{"compound": "Mo at the coincidence interface of Cu(111) with bcc Ta(110)", "system": "one solute atom per 0.78 nm², matched at 14:10 surface cells, rotated by 10.2°, Ta strained by 3.1% and -2.7%", "method": "GGA-PBEsol", "remark": "not checked against measurements; an idealized interface, with no sites tried inside the Ta", "min E_seg vs. substitutional solute in bulk Cu (E_seg < 0: segregation favored) [eV]": -1.13}
{"compound": "interfacial P at coincident Cu(001)/TiN(001)", "system": "one solute atom per 0.83 nm², matched at 13:9 surface cells, rotated by 33.7°, TiN strained by 1.5% and 1.5%", "method": "GGA-PBEsol", "remark": "not checked against measurements; an idealized interface, with no sites tried inside the TiN", "min E_seg vs. substitutional solute in bulk Cu (E_seg < 0: segregation favored) [eV]": -0.90}
{"compound": "Hf at the Cu(111)/TaN(0001) coincidence interface with Ta-terminated WC-type TaN", "system": "one solute atom per 0.66 nm², matched at 4:3 surface cells, rotated by 30°, TaN strained by -0.6% and -0.6%", "method": "RPBE", "remark": "not checked against measurements; an idealized interface, with no sites tried inside the TaN", "min E_seg vs. substitutional solute in bulk Cu (E_seg < 0: segregation favored) [eV]": -0.27}
{"compound": "Zn at the fcc Cu Σ13 (510)[001] symmetric tilt boundary", "system": "one solute atom per 0.98 nm²", "method": "GGA-PBEsol", "remark": "the same calculation in r2SCAN missed its lab check", "min E_seg vs. substitutional solute in bulk Cu (E_seg < 0: segregation favored) [eV]": -0.23}
{"compound": "As at the coincidence interface of Cu(111) with Ru(0001)", "system": "substituting on the most compressed Cu site, one solute atom per 0.72 nm², matched at 13:12 surface cells, rotated by 16.1°, Ru strained by -2.7% and -2.7%", "method": "r²SCAN", "remark": "not checked against measurements; an idealized interface, with no sites tried inside the Ru", "solute segregation energy, referenced to a substitutional site in bulk Cu (negative values favour segregation) [eV]": 0.02}